With HSE06 ΔSCF on r²SCAN+rVV10 geometries, we obtain for an N atom (bonded to 2 C and Hf, and to Hf of the surface) of intact adsorbed Hf(NEtMe)4 on fluorinated monoclinic HfO2(-111), with 18.3 F per nm² (coverage 0.76 per nm²) (remark: not checked against measurements; the surface is metastable, as it has a lower form; a bond of the surface opens) a core-level N 1s binding-energy shift (relative to N bonded to 2 C and Hf in gaseous Hf(NEtMe)4) of 2.40 eV.